{"compound": "barium hexafluoroiridate(IV) (BaIrF6)", "space_group": "No. 148", "method": "HSE06", "theoretical E_g [eV]": 2.15}